Q: What does HSE06 give for Pt₃Ca₄ in R-3m?
A: The density of electronic states g(E) within roughly 0.4 eV on either side of the Fermi level is 0.293 states/eV per atom.

Q: What does HSEsol give for a Rh-on-Nb substitution (Rh_Nb) in δ′-NbN (1 in 18)?
A: The density of electronic states g(E) within roughly 0.4 eV on either side of the Fermi level is 0.133 states/eV per atom.

Q: What does optPBE-vdW give for Sn₆CuAu₅(11-20) surface in P-31m (3.7 Å film) (remark: doubtful: it includes the strain energy of another functional's geometry)?
A: The surface energy σ is 0.6 J/m².

Task: estimate the MACE-MPA-0+D3(BJ) (machine-learned potential) result for TlRb₂As in Amm2.
Answer: volume 38 Å3/atom

Q: What does HSE06 give for Au₄Pd₃Y(100) surface in I4/mmm (4.1 Å film) (remark: doubtful)?
A: The density of electronic states g(E) within roughly 0.2 eV on either side of the Fermi level is 0.336 states/eV per atom.

Task: estimate the r2SCAN result for Pd₄Nb₅As₄(110) surface in I4/m (22.2 Å film).
Answer: work function φ 4.1 eV

Task: estimate the HSE06 result for the (100) surface of CaInO2Cl in C2/m (21.6 Å film).
Answer: calculated E_gap 3.4 eV

Task: estimate the rVV10 result for a Sb-on-Te substitution (Sb_Te) (next to 2 Ti and 1 Zr) in TiZrSe₃Te in Pm (1 in 4).
Answer: density of electronic states g(E) within roughly 0.4 eV on either side of the Fermi level 0.417 states/eV per atom

Q: What does PBEsol give for the (010) surface of Mg3S2Se in Immm (10.6 Å film)?
A: The EA is 2.9 eV.

Q: What does HSE06 give for Co₂CdF₆(10-10) surface in P-31m (4.5 Å film)?
A: The magnetization M is 0.7 μB/atom.

Task: estimate the r2SCAN result for AgScLa₂(110) surface in P4mm (15.1 Å film).
Answer: density of electronic states g(E) within roughly 0.2 eV on either side of the Fermi level 1.218 states/eV per atom

Q: What does HISS+SOC give for a 2D sheet of TeAsI in P2₁/m (1 layer)?
A: The EA is 4.3 eV.

Q: What does r2SCAN give for Ce substituting for Ba in Ruddlesden-Popper Ba2ZrO4 in I4/mmm (1 in 10) (remark: doubtful: the moment doesn't fit the electron count, so bands are partly filled on this k-mesh)?
A: The calculated width of the largest electronic gap close to EF is 3.135 eV and the calculated gap between the highest occupied and lowest unoccupied levels is 0.000 eV.

Task: estimate the MACE-MPA-0 (machine-learned potential) result for MnV₂Zr in Immm.
Answer: VRH shear modulus G 34.52 GPa, E_VRH 96.03 GPa, Poisson's ratio (Voigt–Reuss–Hill average) 0.391, polycrystalline longitudinal sound velocity 5.251 km/s, aggregate shear-wave velocity VS 2.220 km/s and elastic Debye temperature θD 305.1 K

Task: estimate the BEEF-vdW result for an Al-on-Zn substitution (Al_Zn) (7-fold site) in Zn₆La₂Ge₃ in P-62m (1 in 18) (remark: doubtful: it includes the strain energy of another functional's geometry).
Answer: energy of substitution 0.3 eV

Q: What does MACE-MPA-0 (machine-learned potential) give for Ta8VMo in Cm?
A: The enthalpy of formation is 0.0 eV/atom.